* La4Si2O7S3 (No. 141), S_Si center, in the growth regime where the defect forms most readily: r2SCAN with HSE06 band edges (remark: further charges may be stable) formation energy in the +2 charge state with the Fermi level at the valence band maximum -0.23 eV, formation energy in the 0 charge state with the Fermi level at the valence band maximum 2.70 eV
* Ti2Pt2SnSi (Pm), B on Si's site, site 1a at 0.25 0 0.24: DFT-HSE06 donor level (1+/0) above Ev 0.12 eV, donor level (1+/0) below Ec 1.32 eV, acceptor level (0/1-) above Ev 0.13 eV, acceptor level (0/1-) below Ec 1.30 eV